LaF3(0001), reaction La(OH)* + F* + H2O(g) → La(OH)2* + HF(g) at a top La atom (originally bonded to 9 F), 1.33 nm² cell; r2SCAN+rVV10 (remark: not checked against measurements); reaction energy of the ligand's uptake 0.61 eV
fluorinated (111) facet of bixbyite Y2O3 carrying 3.1 F per square nanometre, reaction YH* + F* + H2(g) → YH2* + HF(g) at a top Y atom (originally bonded to 3 O and 3 F), A = 1.94 nm² per surface cell; r2SCAN+rVV10 (remark: not checked against measurements); reaction energy of the ligand's uptake 2.48 eV
bare CuO(111) surface, reaction CuCl2(NH3)* + NH3(g) → CuCl2(NH3)2* at a top Cu atom (originally bonded to 3 O), A = 1.39 nm² per surface cell; RPBE//r2SCAN+rVV10 (remark: not checked against measurements; a state may be metastable; an electron also moves, which the equation doesn't show; another spin state is close in energy; its electronic state is in doubt; r2SCAN+rVV10 distorts this crystal's cell); reaction energy of the ligand's uptake -0.37 eV
ZnF2(110) slab, reaction Zn* + DME(g) → Zn(DME)* (DME = 1,2-dimethoxyethane) at a top Zn atom (originally bonded to 5 F), A = 1.65 nm² per surface cell; HSE06-D3(BJ)//r2SCAN+rVV10 (remark: not checked against measurements); reaction energy of the ligand's uptake -1.76 eV